DFT results

Be₇HgPo₈ (#5) by r²SCAN → computed band gap 1.47 eV
MgN₂W (#194) by r2SCAN+rVV10 → computed minimum vertical gap between the valence and conduction bands 1.88 eV